DFT results

At the GGA-PBEsol level, Ga replacing Tl in Tl2CuAgCl6 (No. 139) (1/8 substitution) (remark: doubtful: the cell's symmetry or starting geometry may have kept it from a lower structure) shows a substitution energy of 0.96 eV.
According to AM05, Ag3AuBa8 (No. 166) has a D(E) averaged from about 0.4 eV below to about 0.4 eV above E_F of 0.691 states/eV per atom.